MS2 gives NbTaTe4 (P-6m2) (remark: doubtful: it includes the strain energy of another functional's geometry) a formation energy of -0.4 eV per atom. PBE gives PbTi2HfO6 (P4/mmm) (remark: doubtful: it includes the strain energy of another functional's geometry) a formation energy of -2.3 eV per atom. r2SCAN gives Cr2Te3 (R-3) (remark: doubtful: it includes the strain energy of another functional's geometry) a formation energy of -0.5 eV per atom. rVV10 gives beta-quartz GeO2 (P6222) (remark: doubtful: it includes the strain energy of another functional's geometry) a formation energy of -1.5 eV per atom. In the lab, GeO2 (phase not stated) shows a formation enthalpy of -580 kJ/mol (298 K). PET-MAD-S 1.6 (machine-learned potential) predicts that HfTiMo2S8 (C2/m) has a formation energy of -1.1 eV per atom. PET-OMat-S (machine-learned potential) predicts that CoFe2Ni (P4mm) has a formation energy of 0.0 eV per atom. SevenNet-0 (machine-learned potential) predicts that hexagonal ZnTe (P6_3mc) has a formation energy of -0.5 eV per atom. In experiments on ZnTe (F-43m), the formation enthalpy is -117.6 kJ/mol. r2SCAN predicts that Ga4SbAs3 (P3m1) has a formation energy of -0.4 eV per atom.